DFT results

compound  symmetry  method  volume [Å³/atom]
Cu$_{7}$O$_{4}$  R$\bar{3}$m  r2SCAN  13
Li2CuO2(O2)  P2/m  PBE  10
NaSiO$_{2}$(OH)  P1  optB86b-vdW  12
Ca$_{3}$Ni$_{11}$B$_{4}$  P6/mmm  r2SCAN  12